Simulation summary

| formula | space group | functional | result |
|---|---|---|---|
| KNa3MoO5 | No. 12 | r2SCAN meta-GGA | Mo–O nearest-neighbor distance 1.81 angstrom; Na–O nearest-neighbor distance 2.25 angstrom; K–O nearest-neighbor distance 2.83 angstrom |
| Zn3TeO6 | No. 15 | r2SCAN meta-GGA | Zn–O nearest-neighbor distance 1.89 angstrom; Te–O nearest-neighbor distance 1.91 angstrom |
| Zr4GaSnN2 | P-6m2 | r2SCAN meta-GGA | Zr–N nearest-neighbor distance 2.26 angstrom; Zr–Ga nearest-neighbor distance 2.92 angstrom; Zr–Sn nearest-neighbor distance 3.06 angstrom |
| Zr3CuZn2 | No. 123 | r2SCAN meta-GGA | Zr–Cu nearest-neighbor distance 2.83 angstrom; Zr–Zn nearest-neighbor distance 2.87 angstrom |